Within GGA-PBEsol, Ir-site Si at the [1-10] symmetric tilt Σ3 (112) grain boundary in CsCl-type IrAl (0.88 nm² per solute atom) (remark: not checked against measurements) is found to have an impurity segregation energy at the most favourable site with respect to a substitutional lattice site in bulk IrAl (negative = exothermic) of -1.03 eV.